{"formula": "CsRbCaClI3", "sg": "Imm2, #44", "xc": "MS2", "remark": "doubtful: it includes the strain energy of another functional's geometry", "mixing enthalpy with respect to Immm Cs2CaClI3 and Immm Rb2CaClI3 [meV per atom]": 0.495}